Relaxed structures from a DFT study of W on Mg's site in MgZn3Se4 (P-43m)

They can include metastable forms and reference structures, such as a clean host or a free molecule. Learned potentials proposed many of the starting structures, and made any amorphous part.

A periodic cell (Mg5Se24WZn18, charge +3, net moment 1 μB), relaxed in HSE06 with forces of up to 0.15 eV/Å left:
48
Lattice="-5.7376 -5.7376 5.7376 -5.7376 5.7376 5.7376 -5.7376 0 -11.4751" pbc="T T T"
Se -7.22 1.492 -7.16
Zn -8.508 -2.799 -5.838
Mg -5.753 0.012 -5.68
Zn -8.55 2.826 -5.593
Se -10.123 -4.314 -4.385
Se -12.831 4.35 -4.379
Se -7.224 -1.491 -4.268
Se -10.013 1.431 -4.276
Zn -2.989 -0.143 -2.978
Zn -8.592 -0.019 -2.853
Zn -11.561 -2.799 -2.781
Zn -11.333 2.837 -2.821
Zn -5.737 2.841 -2.838
Se -7.215 -4.265 -1.503
Se -9.987 -1.506 -1.482
Se -4.327 -1.454 -1.459
Se -12.89 1.488 -1.489
Se -7.218 1.461 -1.47
Se -10.022 4.304 -1.425
Zn -8.604 -2.909 -0.004
Mg -11.412 -0.002 -0.022
Mg -5.798 -0.001 0.015
Zn -8.604 2.846 -0.005
Se -7.19 4.305 1.419
Se -9.996 -4.265 1.495
Se -12.884 -1.452 1.453
Se -7.22 -1.508 1.477
Se -9.989 1.46 1.462
Se -4.322 1.49 1.481
Zn -5.647 -2.802 2.774
Zn -8.616 -0.02 2.845
Zn -11.472 2.839 2.829
Zn -5.877 2.839 2.813
Zn -14.223 -0.144 2.972
Zn -2.959 0.153 2.955
Se -4.246 -1.461 4.242
Se -9.986 -1.488 4.261
Se -7.195 1.43 4.268
Se -7.087 -4.314 4.38
Se -4.388 4.355 4.381
Zn -8.659 2.824 5.585
W -5.743 -5.716 5.739
Mg -11.458 0.012 5.676
Mg -5.733 -0.018 5.733
Zn -8.7 -2.797 5.831
Se -7.221 -1.457 7.223
Se -9.988 1.489 7.156
Zn -8.509 0.151 8.51

A periodic cell (Mg5Se24WZn18, charge +2, net moment 2 μB), relaxed in HSE06:
48
Lattice="-5.7376 -5.7376 5.7376 -5.7376 5.7376 5.7376 -5.7376 0 -11.4751" pbc="T T T"
Zn -8.643 0.091 -8.567
Se -7.216 1.489 -7.174
Zn -8.549 -2.824 -5.811
Mg -5.748 0.006 -5.697
Zn -8.571 2.852 -5.644
Se -10.066 -4.319 -4.335
Se -12.955 -1.453 -4.255
Se -7.222 -1.49 -4.271
Se -10.01 1.446 -4.277
Zn -2.921 -0.082 -2.919
Zn -8.596 -0.014 -2.861
Zn -5.734 2.845 -2.851
Zn -11.534 -2.824 -2.818
Zn -11.375 2.852 -2.843
Se -7.216 -4.276 -1.495
Se -9.995 -1.497 -1.481
Se -4.31 -1.455 -1.466
Se -12.91 1.488 -1.493
Se -7.212 1.459 -1.468
Se -10.016 4.295 -1.44
Zn -8.604 -2.901 -0.004
Mg -11.438 0.001 -0.021
Mg -5.773 0.001 0.015
Zn -8.604 2.852 -0.004
Se -1.408 -1.393 1.403
Se -7.194 4.294 1.435
Se -9.994 -4.275 1.488
Se -12.9 -1.456 1.459
Se -7.214 -1.498 1.476
Se -9.997 1.459 1.46
Se -4.301 1.487 1.486
Zn -5.674 -2.824 2.811
Zn -11.474 2.844 2.843
Zn -5.833 2.853 2.836
Zn -14.289 -0.082 2.911
Zn -8.613 -0.014 2.853
Se -4.255 -1.454 4.249
Se -7.145 -4.319 4.329
Se -9.989 -1.488 4.265
Se -7.199 1.445 4.27
Zn -8.639 2.85 5.635
W -5.739 -5.719 5.737
Mg -11.463 0.006 5.693
Mg -5.736 -0.01 5.735
Zn -8.66 -2.824 5.803
Se -9.992 1.489 7.169
Zn -8.566 0.091 8.559
Se -10.069 -1.388 10.07

A periodic cell (Mg5Se24WZn18, charge +1, net moment 3 μB), relaxed in HSE06:
48
Lattice="-5.7376 -5.7376 5.7376 -5.7376 5.7376 5.7376 -5.7376 0 -11.4751" pbc="T T T"
Se -7.203 1.475 -7.185
Zn -8.601 -2.883 -5.775
Mg -5.741 -0.002 -5.712
Zn -8.554 2.873 -5.692
Se -10.075 -4.357 -4.348
Se -12.91 -1.474 -4.3
Se -7.233 -1.487 -4.286
Se -10.012 1.496 -4.282
Zn -11.496 -2.885 -2.874
Zn -8.607 0.002 -2.879
Zn -2.897 -0.038 -2.874
Zn -11.44 2.911 -2.874
Zn -5.726 2.861 -2.85
Se -7.219 -4.271 -1.49
Se -10.002 -1.495 -1.499
Se -4.313 -1.453 -1.465
Se -15.647 -1.415 -1.541
Se -12.905 1.497 -1.496
Se -7.207 1.461 -1.468
Se -10.006 4.293 -1.454
Zn -8.607 -2.878 -0.001
Mg -11.44 0.005 -0.034
Mg -5.774 -0.005 0.028
Zn -8.604 2.863 -0.004
Se -7.205 4.299 1.45
Se -9.997 -4.273 1.486
Se -7.212 -1.499 1.503
Se -12.898 -1.448 1.461
Se -1.515 -1.351 1.493
Se -10.001 1.464 1.462
Se -4.309 1.484 1.487
Zn -11.485 2.859 2.846
Zn -5.787 2.888 2.85
Zn -5.726 -2.892 2.882
Zn -14.319 -0.039 2.872
Zn -8.606 0.005 2.876
Zn -2.951 0.068 2.946
Se -9.987 -1.477 4.284
Se -4.296 -1.479 4.289
Se -7.205 1.497 4.285
Se -7.165 -4.351 4.365
Mg -11.47 0.012 5.712
Mg -5.733 0.026 5.731
Zn -8.635 2.9 5.706
W -5.699 5.603 5.69
Zn -8.628 -2.87 5.78
Se -10.002 1.49 7.184
Zn -8.507 0.081 8.509

A periodic cell (Mg5Se24WZn18, charge -1, net moment 3 μB), relaxed in HSE06:
48
Lattice="-5.7376 -5.7376 5.7376 -5.7376 5.7376 5.7376 -5.7376 0 -11.4751" pbc="T T T"
Se -7.218 1.551 -7.197
Zn -9.172 -3.463 -6.241
Mg -5.871 -0.025 -5.694
Zn -8.632 2.937 -5.716
Se -7.319 -1.546 -4.331
Se -10.003 1.504 -4.278
Se -9.907 -4.357 -4.036
Zn -3.064 -0.092 -2.973
Zn -14.194 -0.039 -2.996
Zn -11.465 2.992 -2.962
Zn -5.842 -2.795 -2.882
Zn -8.538 -0.015 -2.919
Zn -5.731 2.87 -2.853
Zn -11.433 -2.836 -2.815
Se -12.859 1.47 -1.58
Se -9.999 -1.403 -1.451
Se -15.737 -1.322 -1.467
Se -7.207 1.483 -1.453
Se -7.197 -4.23 -1.379
Se -4.356 -1.459 -1.427
Se -10.053 4.266 -1.387
Mg -11.471 0.06 0.011
Zn -8.634 2.835 0.025
Zn -8.584 -2.756 0.073
Mg -5.82 -0.009 0.085
Se -1.29 -1.242 1.289
Se -10.081 -4.246 1.401
Se -12.924 -1.43 1.485
Se -10.041 1.499 1.522
Se -4.303 1.547 1.458
Se -7.222 4.292 1.453
Se -7.152 -1.519 1.569
Zn -8.558 -0.005 2.806
Zn -2.775 0.097 2.753
Zn -5.754 2.933 2.904
Zn -14.248 -0.093 3.064
Zn -5.192 -3.487 3.453
Se -7.437 -4.337 4.146
Se -4.165 -1.306 4.16
Se -10.026 -1.411 4.261
Se -7.199 1.508 4.275
W -5.548 -5.273 5.534
Zn -8.659 -2.842 5.699
Mg -5.66 0.032 5.66
Zn -8.52 3.01 5.718
Mg -11.453 0.047 5.778
Se -7.092 -1.535 7.091
Se -9.863 1.467 7.135

A periodic cell (Mg5Se24WZn18, charge -2, net moment 4 μB), relaxed in HSE06:
48
Lattice="-5.7376 -5.7376 5.7376 -5.7376 5.7376 5.7376 -5.7376 0 -11.4751" pbc="T T T"
Se -7.02 -1.269 -10.182
Se -7.19 1.517 -7.203
Zn -9.209 -3.508 -6.234
W -11.271 -5.314 -5.938
Zn -8.629 2.905 -5.76
Mg -5.848 -0.034 -5.696
Se -7.303 -1.527 -4.309
Se -9.998 1.495 -4.282
Se -9.947 -4.291 -4
Zn -14.215 -0.063 -2.979
Zn -11.47 2.977 -2.963
Zn -5.836 -2.786 -2.863
Zn -8.545 -0.004 -2.907
Zn -3.014 -0.037 -2.938
Zn -11.442 -2.814 -2.808
Se -12.864 1.468 -1.575
Se -7.2 1.496 -1.452
Se -7.205 -4.219 -1.371
Se -4.331 -1.459 -1.434
Se -10.009 -1.366 -1.425
Se -10.038 4.264 -1.399
Mg -11.492 0.078 0.026
Zn -8.623 2.855 0.029
Zn -8.599 -2.741 0.071
Mg -5.811 -0.021 0.065
Se -10.084 -4.238 1.403
Se -4.29 1.513 1.423
Se -12.951 -1.426 1.474
Se -10.045 1.515 1.522
Se -7.214 4.29 1.47
Se -7.165 -1.5 1.558
Zn -2.758 0.075 2.74
Zn -8.571 0.002 2.811
Zn -11.479 -2.84 2.871
Zn -5.713 2.891 2.887
Zn -14.288 -0.036 3.018
Zn -5.198 -3.537 3.483
Se -7.459 -4.29 4.182
Se -4.16 -1.311 4.153
Se -10.057 -1.381 4.259
Se -7.194 1.495 4.266
Zn -8.655 -2.83 5.689
Mg -5.652 0.013 5.651
Zn -8.505 2.997 5.727
Mg -11.469 0.06 5.793
Se -7.097 -1.518 7.09
Se -9.866 1.467 7.134
Se -9.963 -1.426 9.957

A periodic cell (Mg5Se24WZn18, charge -4), relaxed in HSE06:
48
Lattice="-5.7376 -5.7376 5.7376 -5.7376 5.7376 5.7376 -5.7376 0 -11.4751" pbc="T T T"
Se -7.237 1.542 -7.227
Zn -9.218 -3.699 -6.287
Mg -11.323 -0.045 -5.883
Mg -5.884 -0.017 -5.755
Zn -8.687 2.987 -5.813
Se -7.276 -1.495 -4.282
Se -10.001 1.5 -4.31
Se -9.906 -4.338 -3.99
Zn -14.195 -0.163 -2.971
Zn -11.53 3.016 -3.034
Zn -8.567 0.024 -2.915
Zn -3.101 -0.016 -2.919
Zn -11.403 -2.88 -2.817
Zn -5.852 -2.797 -2.828
Se -12.815 1.429 -1.624
Se -4.34 -1.493 -1.404
Se -10.018 -1.357 -1.431
Se -15.785 -1.215 -1.408
Se -7.201 1.5 -1.436
Se -10.078 4.193 -1.362
Se -7.181 -4.213 -1.295
Mg -11.531 0.052 0.036
Zn -8.61 -2.719 0.077
Mg -5.778 -0.002 0.074
Zn -8.626 2.848 0.08
Se -1.181 -1.131 1.178
Se -10.144 -4.205 1.355
Se -4.29 1.531 1.445
Se -13.005 -1.394 1.519
Se -10.072 1.489 1.544
Se -7.236 4.301 1.514
Se -7.185 -1.451 1.55
Zn -2.74 0.031 2.698
Zn -11.51 -2.818 2.854
Zn -8.568 0.023 2.862
Zn -5.634 2.98 2.956
Zn -14.347 -0.027 3.132
Zn -5.164 -3.708 3.459
Se -7.482 -4.296 4.118
Se -4.103 -1.362 4.086
Se -10.072 -1.386 4.272
Se -7.153 1.501 4.271
W -5.553 -5.197 5.522
Zn -8.662 -2.885 5.656
Zn -8.428 3.04 5.764
Mg -11.448 0.05 5.861
Se -7.056 -1.573 7.05
Se -9.768 1.434 7.095

A periodic cell (Mg5Se24WZn18, charge -3, net moment 3 μB), relaxed in HSE06 with forces of up to 0.13 eV/Å left:
48
Lattice="-5.7376 -5.7376 5.7376 -5.7376 5.7376 5.7376 -5.7376 0 -11.4751" pbc="T T T"
Se -6.973 -1.207 -10.21
Se -7.211 1.501 -7.184
Zn -9.227 -3.624 -6.3
Mg -11.348 -0.057 -5.858
Zn -8.65 2.907 -5.769
Mg -5.844 -0.033 -5.698
Se -7.287 -1.502 -4.28
Se -10.003 1.475 -4.294
Se -9.96 -4.259 -3.984
Zn -14.197 -0.049 -2.983
Zn -11.463 3.002 -3
Zn -8.555 0.009 -2.887
Zn -3.017 0.034 -2.884
Zn -11.457 -2.843 -2.791
Zn -5.837 -2.777 -2.838
Se -12.815 1.485 -1.601
Se -15.684 -1.401 -1.522
Se -7.22 -4.206 -1.355
Se -10.028 -1.35 -1.411
Se -4.323 -1.448 -1.427
Se -7.2 1.513 -1.435
Se -10.033 4.249 -1.383
Mg -11.508 0.092 0.04
Zn -8.614 -2.719 0.073
Mg -5.8 -0.01 0.073
Zn -8.612 2.877 0.066
Se -10.102 -4.218 1.401
Se -12.984 -1.405 1.482
Se -10.049 1.524 1.541
Se -4.31 1.5 1.469
Se -7.22 4.327 1.51
Se -7.174 -1.485 1.552
Zn -8.57 0.007 2.831
Zn -2.769 0.026 2.767
Zn -11.5 -2.817 2.861
Zn -5.701 2.914 2.911
Zn -14.343 0.003 3.023
Zn -5.175 -3.824 3.381
Se -4.176 -1.405 4.094
Se -7.504 -4.231 4.237
Se -10.083 -1.37 4.257
Se -7.161 1.479 4.268
W -5.492 -5.304 5.472
Zn -8.708 -2.83 5.731
Zn -8.43 3.047 5.705
Mg -11.481 0.068 5.795
Se -9.786 1.454 7.016
Se -7.095 -1.527 7.096

A periodic cell (Mg5Se24WZn18), relaxed in HSE06:
48
Lattice="-5.7376 -5.7376 5.7376 -5.7376 5.7376 5.7376 -5.7376 0 -11.4751" pbc="T T T"
Se -7.152 -1.412 -10.043
Zn -8.592 0.018 -8.602
Se -9.993 -1.45 -7.204
Se -7.196 1.485 -7.193
W -11.465 -5.725 -5.738
Zn -8.598 -2.859 -5.74
Mg -11.466 0.006 -5.733
Mg -5.731 0.014 -5.726
Zn -8.604 2.882 -5.726
Se -10.038 -4.303 -4.309
Se -12.936 -1.452 -4.261
Se -7.199 -1.461 -4.267
Se -10.001 1.469 -4.267
Zn -11.469 -2.864 -2.868
Zn -14.336 0.021 -2.867
Zn -8.597 0.004 -2.861
Zn -2.857 -0.001 -2.858
Zn -11.455 2.885 -2.869
Se -7.199 -4.264 -1.467
Se -10.001 -1.464 -1.464
Se -4.271 -1.455 -1.458
Se -12.928 1.486 -1.469
Se -7.193 1.47 -1.454
Se -10.001 4.29 -1.455
Se -15.773 -1.412 -1.421
Zn -8.598 -2.865 0.005
Mg -11.469 0.011 -0.004
Mg -5.726 0.01 0.018
Zn -8.597 2.879 0.005
Se -9.993 -4.264 1.481
Se -12.924 -1.455 1.47
Se -7.195 -1.465 1.475
Se -10 1.471 1.467
Se -4.266 1.487 1.48
Se -7.192 4.288 1.465
Zn -11.468 -2.864 2.878
Zn -5.723 -2.86 2.876
Zn -14.334 0.001 2.869
Zn -8.599 0.003 2.873
Zn -11.465 2.874 2.87
Zn -5.737 2.886 2.882
Se -7.155 -4.299 4.315
Se -9.996 -1.462 4.279
Se -7.192 1.47 4.278
Zn -8.594 -2.862 5.748
Mg -11.46 0.014 5.74
Zn -8.588 2.886 5.735
Se -9.995 1.489 7.202

A periodic cell (Mg5Se24WZn18, net moment 2 μB), relaxed in HSE06:
48
Lattice="-5.7376 -5.7376 5.7376 -5.7376 5.7376 5.7376 -5.7376 0 -11.4751" pbc="T T T"
Se -7.197 -1.335 -10.009
Zn -8.641 0.031 -8.556
Se -10.02 -1.473 -7.179
Se -7.187 1.467 -7.184
Zn -8.624 -2.891 -5.723
Mg -11.463 0.026 -5.734
Mg -5.728 0.006 -5.715
Zn -8.562 2.871 -5.71
Se -10.069 -4.34 -4.307
Se -12.909 -1.464 -4.284
Se -7.218 -1.463 -4.272
Se -10.012 1.502 -4.263
Zn -11.468 -2.886 -2.872
Zn -5.74 -2.861 -2.875
Zn -8.605 0.02 -2.868
Zn -2.868 -0.008 -2.853
Zn -14.269 0.066 -2.928
Zn -11.483 2.938 -2.879
Se -7.209 -4.259 -1.473
Se -15.635 -1.472 -1.545
Se -9.999 -1.465 -1.473
Se -4.288 -1.454 -1.46
Se -12.918 1.505 -1.473
Se -7.192 1.474 -1.457
Se -9.998 4.292 -1.45
Zn -8.6 -2.856 0.008
Mg -11.456 0.016 -0.016
Mg -5.746 -0.001 0.024
Zn -8.595 2.879 0.004
Se -9.992 -4.26 1.488
Se -7.201 -1.471 1.5
Se -12.906 -1.445 1.471
Se -10 1.476 1.468
Se -4.286 1.472 1.481
Se -7.195 4.3 1.464
Zn -11.456 -2.855 2.889
Zn -5.751 -2.896 2.913
Zn -14.334 -0.008 2.867
Zn -8.595 0.022 2.887
Zn -5.749 2.883 2.862
Se -9.992 -1.451 4.29
Se -7.202 1.504 4.297
Se -7.178 -4.331 4.358
W -5.641 5.633 5.642
Mg -11.463 0.026 5.736
Zn -8.606 -2.875 5.762
Zn -8.597 2.933 5.766
Se -10.002 1.502 7.205

A periodic cell (Mg5Se24WZn18, net moment 4 μB), relaxed in HSE06:
48
Lattice="-5.7376 -5.7376 5.7376 -5.7376 5.7376 5.7376 -5.7376 0 -11.4751" pbc="T T T"
Se -7.233 -1.343 -9.966
Zn -8.673 0.034 -8.534
Se -10.034 -1.502 -7.165
Se -7.218 1.485 -7.185
Zn -8.616 -2.917 -5.723
Mg -11.461 0.024 -5.736
Mg -5.762 -0.003 -5.734
Zn -8.589 2.931 -5.729
Se -12.891 -1.502 -4.305
Se -7.227 -1.478 -4.269
Se -10.008 1.519 -4.281
Se -9.965 -4.364 -4.222
Zn -11.457 -2.912 -2.875
Zn -5.743 -2.865 -2.866
Zn -14.245 0.044 -2.943
Zn -8.614 0.025 -2.88
Zn -2.918 -0.022 -2.923
Zn -11.463 2.942 -2.881
Se -10.003 -1.463 -1.485
Se -15.664 -1.381 -1.532
Se -4.291 -1.448 -1.468
Se -12.904 1.498 -1.484
Se -7.196 1.468 -1.466
Se -7.173 -4.251 -1.422
Se -9.995 4.281 -1.435
Zn -8.605 -2.845 0.01
W -17.175 -0.01 -0.025
Mg -11.455 0.016 -0.012
Mg -5.749 0 0.021
Zn -8.595 2.859 0.008
Se -10.032 -4.252 1.444
Se -7.203 -1.468 1.505
Se -12.905 -1.443 1.479
Se -10.001 1.47 1.481
Se -4.29 1.479 1.485
Se -7.196 4.283 1.451
Zn -11.457 -2.858 2.884
Zn -5.743 -2.911 2.89
Zn -14.278 -0.021 2.937
Zn -8.591 0.025 2.9
Zn -5.729 2.924 2.877
Se -7.238 -4.362 4.239
Se -9.978 -1.47 4.292
Se -7.185 1.518 4.292
Zn -8.586 -2.914 5.742
Zn -8.585 2.947 5.74
Mg -11.432 0.014 5.759
Se -9.965 1.503 7.198

A periodic cell (Mg5Se24WZn18, charge -1, net moment 5 μB), relaxed in HSE06:
48
Lattice="-5.7376 -5.7376 5.7376 -5.7376 5.7376 5.7376 -5.7376 0 -11.4751" pbc="T T T"
Se -9.99 -1.451 -7.217
Se -7.185 1.44 -7.228
Se -9.966 4.184 -7.242
Mg -5.733 -0.007 -5.757
Zn -8.586 2.836 -5.753
Zn -8.641 -2.898 -5.746
Mg -11.463 -0.003 -5.747
Se -7.198 -1.46 -4.281
Se -10.006 1.464 -4.274
Se -9.963 -4.231 -4.187
Zn -11.478 -2.854 -2.869
Zn -5.742 -2.86 -2.865
Zn -8.603 0.001 -2.877
Zn -2.892 -0.001 -2.888
Zn -11.5 2.917 -2.928
Zn -14.37 0.007 -2.828
Se -4.268 -1.472 -1.468
Se -12.93 1.493 -1.482
Se -7.192 1.471 -1.472
Se -10.002 4.26 -1.47
Se -7.192 -4.252 -1.439
Se -10.009 -1.431 -1.448
Zn -8.602 -2.832 0.01
Mg -11.49 0.031 -0.003
Mg -5.732 -0.007 -0.012
Zn -8.597 2.871 -0.002
Se -10.03 -4.253 1.437
Se -4.263 1.445 1.443
Se -12.942 -1.456 1.453
Se -7.185 -1.457 1.476
Se -10.01 1.475 1.467
Se -7.196 4.272 1.468
Zn -2.817 -0.043 2.803
Zn -5.717 -2.915 2.924
Zn -11.475 -2.85 2.857
Zn -14.33 0.001 2.887
Zn -8.6 0.001 2.868
Zn -5.728 2.84 2.86
Se -7.314 -4.218 4.22
Se -10.038 -1.429 4.271
Se -7.206 1.463 4.277
W -5.566 -5.537 5.535
Zn -8.622 -2.84 5.749
Mg -11.471 0.031 5.768
Zn -8.552 2.915 5.766
Se -7.1 4.362 7.098
Se -7.2 -1.446 7.201
Se -9.984 1.486 7.206

A periodic cell (Mg5Se24WZn18, charge +1, net moment 1 μB), relaxed in HSE06:
48
Lattice="-5.7376 -5.7376 5.7376 -5.7376 5.7376 5.7376 -5.7376 0 -11.4751" pbc="T T T"
Zn -8.614 0.055 -8.596
Se -7.2 1.48 -7.196
Zn -8.575 -2.851 -5.784
Mg -5.732 0.007 -5.721
Zn -8.589 2.862 -5.702
Se -10.048 -4.308 -4.335
Se -7.209 -1.477 -4.284
Se -10.003 1.451 -4.282
Zn -11.491 -2.857 -2.86
Zn -2.887 -0.058 -2.897
Zn -8.595 -0.008 -2.872
Zn -11.421 2.868 -2.873
Zn -5.728 2.856 -2.863
Se -7.213 -4.276 -1.5
Se -9.996 -1.486 -1.483
Se -4.289 -1.466 -1.471
Se -12.918 1.482 -1.492
Se -7.2 1.46 -1.472
Se -10.009 4.285 -1.461
Zn -8.6 -2.887 -0.01
Mg -11.452 0.001 -0.027
Mg -5.749 -0.001 0.005
Zn -8.6 2.86 -0.011
Se -7.19 4.282 1.44
Se -9.986 -4.276 1.481
Se -12.909 -1.465 1.45
Se -7.202 -1.486 1.464
Se -10 1.461 1.45
Se -4.28 1.482 1.47
Zn -5.702 -2.853 2.835
Zn -11.473 2.855 2.842
Zn -14.311 -0.055 2.874
Zn -8.606 -0.008 2.85
Zn -5.776 2.865 2.852
Se -4.251 -1.457 4.245
Se -7.149 -4.306 4.31
Se -9.991 -1.475 4.264
Se -7.196 1.45 4.262
Mg -11.466 0.007 5.704
Mg -5.732 -0.008 5.728
Zn -8.609 2.861 5.681
Zn -8.621 -2.853 5.756
Se -7.152 4.316 7.146
Se -7.209 -1.46 7.209
Se -9.995 1.479 7.175
Zn -8.581 0.052 8.573
Se -10.045 -1.423 10.046
W -11.468 0.004 11.463

A periodic cell (Mg5Se24WZn18, charge +4), relaxed in DD-RSH-CAM with forces of up to 0.22 eV/Å left:
48
Lattice="-5.7376 -5.7376 5.7376 -5.7376 5.7376 5.7376 -5.7376 0 -11.4751" pbc="T T T"
Se -7.073 -1.317 -10.136
Se -7.209 1.471 -7.152
Zn -8.452 -2.748 -5.874
Mg -5.75 0.01 -5.661
Zn -8.492 2.769 -5.534
Se -10.125 -4.364 -4.383
Se -7.215 -1.485 -4.257
Se -10.027 1.411 -4.29
Zn -3.022 -0.166 -3.005
Zn -14.216 0.18 -2.991
Zn -8.591 -0.018 -2.851
Zn -11.267 2.779 -2.755
Zn -5.742 2.835 -2.839
Zn -11.603 -2.742 -2.718
Se -7.201 -4.264 -1.497
Se -9.974 -1.504 -1.474
Se -12.877 1.468 -1.47
Se -7.226 1.467 -1.471
Se -4.344 -1.436 -1.447
Se -10.029 4.327 -1.412
Zn -8.605 -2.931 -0.004
Mg -11.379 -0.004 -0.011
Mg -5.833 -0.006 0.002
Zn -8.603 2.853 -0.002
Se -12.867 -1.436 1.439
Se -7.18 4.327 1.408
Se -10.007 -4.265 1.491
Se -7.237 -1.505 1.468
Se -9.982 1.465 1.462
Se -4.338 1.466 1.46
Zn -5.609 -2.743 2.713
Zn -5.939 2.78 2.749
Zn -8.618 -0.019 2.844
Zn -11.466 2.833 2.83
Zn -14.183 -0.171 3.003
Zn -2.99 0.182 2.978
Se -9.999 -1.482 4.252
Se -4.254 -1.459 4.251
Se -7.181 1.411 4.281
Se -7.089 -4.365 4.384
Zn -8.714 2.773 5.526
W -5.741 -5.698 5.73
Mg -11.46 0.012 5.66
Mg -5.734 -0.033 5.732
Zn -8.761 -2.745 5.869
Se -9.997 1.475 7.149
Se -7.214 -1.456 7.213
Se -10.143 -1.314 10.132

A periodic cell (Mg5Se24WZn18, charge +3, net moment 1 μB), relaxed in DD-RSH-CAM with forces of up to 0.10 eV/Å left:
48
Lattice="-5.7376 -5.7376 5.7376 -5.7376 5.7376 5.7376 -5.7376 0 -11.4751" pbc="T T T"
Se -7.212 1.479 -7.158
Zn -8.504 -2.8 -5.835
Mg -5.753 0.012 -5.678
Zn -8.546 2.823 -5.595
Se -10.121 -4.314 -4.381
Se -12.831 4.346 -4.377
Se -7.217 -1.482 -4.27
Se -10.021 1.426 -4.284
Zn -2.988 -0.136 -2.977
Zn -8.592 -0.014 -2.853
Zn -11.56 -2.799 -2.777
Zn -11.334 2.833 -2.816
Zn -5.739 2.844 -2.841
Se -7.205 -4.267 -1.495
Se -9.99 -1.497 -1.476
Se -4.332 -1.444 -1.45
Se -12.886 1.474 -1.48
Se -7.213 1.458 -1.464
Se -10.03 4.315 -1.42
Zn -8.604 -2.908 -0.004
Mg -11.409 -0.002 -0.02
Mg -5.801 -0.001 0.014
Zn -8.604 2.85 -0.005
Se -12.879 -1.442 1.444
Se -7.183 4.316 1.414
Se -10.005 -4.267 1.487
Se -7.217 -1.5 1.47
Se -9.994 1.457 1.456
Se -4.325 1.477 1.473
Zn -5.649 -2.802 2.77
Zn -8.616 -0.015 2.845
Zn -11.469 2.842 2.831
Zn -5.876 2.835 2.808
Zn -14.224 -0.137 2.97
Zn -2.959 0.146 2.955
Se -9.994 -1.48 4.264
Se -4.256 -1.462 4.253
Se -7.186 1.425 4.277
Se -7.089 -4.314 4.375
Se -4.388 4.35 4.38
Zn -8.663 2.821 5.587
W -5.743 -5.712 5.739
Mg -11.458 0.013 5.674
Mg -5.733 -0.02 5.733
Zn -8.704 -2.798 5.828
Se -7.212 -1.458 7.213
Se -9.996 1.476 7.153
Zn -8.509 0.144 8.511

A periodic cell (Mg5Se24WZn18, charge +2, net moment 2 μB), relaxed in DD-RSH-CAM with forces of up to 0.17 eV/Å left:
48
Lattice="-5.7376 -5.7376 5.7376 -5.7376 5.7376 5.7376 -5.7376 0 -11.4751" pbc="T T T"
Zn -8.646 0.09 -8.564
Se -7.207 1.479 -7.17
Zn -8.545 -2.822 -5.81
Mg -5.748 0.006 -5.695
Zn -8.567 2.848 -5.645
Se -10.06 -4.316 -4.33
Se -12.947 -1.451 -4.264
Se -7.215 -1.482 -4.274
Se -10.017 1.439 -4.284
Zn -2.925 -0.079 -2.922
Zn -8.596 -0.01 -2.86
Zn -5.736 2.846 -2.853
Zn -11.533 -2.823 -2.815
Zn -11.376 2.848 -2.839
Se -7.207 -4.279 -1.488
Se -9.999 -1.488 -1.474
Se -4.316 -1.447 -1.458
Se -12.905 1.477 -1.484
Se -7.206 1.455 -1.462
Se -10.024 4.303 -1.434
Zn -8.604 -2.9 -0.004
Mg -11.436 0.001 -0.02
Mg -5.775 0.001 0.014
Zn -8.604 2.854 -0.004
Se -1.412 -1.399 1.407
Se -7.187 4.301 1.428
Se -10.002 -4.278 1.48
Se -7.211 -1.49 1.468
Se -12.895 -1.448 1.451
Se -10.002 1.455 1.454
Se -4.305 1.477 1.477
Zn -5.676 -2.823 2.808
Zn -11.473 2.846 2.844
Zn -5.832 2.849 2.833
Zn -14.285 -0.079 2.914
Zn -8.613 -0.01 2.853
Se -7.151 -4.316 4.323
Se -9.996 -1.48 4.268
Se -4.263 -1.452 4.258
Se -7.192 1.439 4.277
Zn -8.643 2.846 5.636
W -5.739 -5.718 5.737
Mg -11.463 0.006 5.691
Mg -5.736 -0.011 5.735
Zn -8.664 -2.822 5.802
Se -10.002 1.479 7.165
Zn -8.563 0.09 8.556
Se -10.064 -1.394 10.066

A periodic cell (Mg5Se24WZn18, charge -1, net moment 3 μB), relaxed in DD-RSH-CAM with forces of up to 0.12 eV/Å left:
48
Lattice="-5.7376 -5.7376 5.7376 -5.7376 5.7376 5.7376 -5.7376 0 -11.4751" pbc="T T T"
Se -7.215 1.552 -7.198
Zn -9.151 -3.412 -6.21
Mg -11.403 0.038 -5.807
Mg -5.881 -0.027 -5.708
Zn -8.638 2.938 -5.72
Se -7.33 -1.558 -4.367
Se -12.818 -1.541 -4.387
Se -10.011 1.505 -4.278
Se -9.904 -4.368 -4.032
Zn -3.069 -0.097 -2.985
Zn -14.199 -0.041 -2.986
Zn -11.471 2.996 -2.956
Zn -5.85 -2.807 -2.898
Zn -8.547 -0.024 -2.929
Zn -5.729 2.865 -2.855
Zn -11.415 -2.836 -2.807
Se -12.857 1.468 -1.57
Se -15.745 -1.319 -1.461
Se -7.202 1.462 -1.457
Se -7.185 -4.239 -1.37
Se -4.373 -1.456 -1.434
Se -9.992 -1.393 -1.427
Se -10.057 4.266 -1.378
Mg -11.473 0.065 0.014
Zn -8.629 2.826 0.02
Zn -8.572 -2.766 0.085
Mg -5.814 -0.011 0.088
Se -1.29 -1.24 1.28
Se -10.097 -4.26 1.385
Se -4.308 1.546 1.447
Se -7.214 4.291 1.443
Se -12.918 -1.43 1.479
Se -10.033 1.483 1.521
Se -7.116 -1.531 1.584
Zn -2.773 0.104 2.746
Zn -8.546 -0.016 2.82
Zn -5.75 2.933 2.907
Zn -14.242 -0.098 3.069
Zn -5.228 -3.43 3.431
Se -7.441 -4.35 4.141
Se -4.171 -1.28 4.168
Se -10.039 -1.402 4.265
Se -7.195 1.508 4.283
W -5.546 -5.269 5.533
Zn -8.656 -2.843 5.687
Zn -8.535 3.01 5.718
Mg -11.449 0.051 5.786
Se -9.867 1.466 7.138
